Simulation summary

Formula  Space group  Functional  Electronic density of states near the Fermi level (within about 0.2 eV) [states/eV per atom]
hexagonal Ta2Sn intermetallic  P6_3/mmc, No. 194  DFT (PBEsol)  0.804